Computed values

| Compound | Space group | Case | Functional | Result |
|---|---|---|---|---|
| YLaO$_3$ | P$\bar{3}$m1, No. 164 | +1.2% biaxial strain in the (0001) plane | MACE-MPA-0 (machine-learned potential) | E$_{strained}$ − E$_{unstrained}$ 3.018 meV per atom; average in-plane stress (tensile positive) 2.612 GPa |
| Nb$_2$HfN$_3$ | P$\bar{3}$m1, No. 164 | - | LDA | average DOS within approximately ±0.2 eV of the Fermi level 0.419 states/eV per atom |
| IrCS$_4$ | P2$_1$/c, No. 14 | -1.5% uniaxial strain along [100] | PBEsol | d$_{max}$ from C to its first coordination shell 1.570 Å; ⟨ε$_⊥$⟩ 0.171 % |
| Nb$_2$Se$_5$ | I4/mmm, No. 139 | - | PBEsol | lattice parameter a 6.759 Å; unit cell dimension c 11.94 Å; D$_{calc}$ 3.537 g/cm3; mean nearest-neighbour (NN) spacing 2.429 Å; minimum first-shell coordination distance d$_{min}$ of Se 2.383 Å; d$_{max}$ from Se to its first coordination shell 2.464 Å |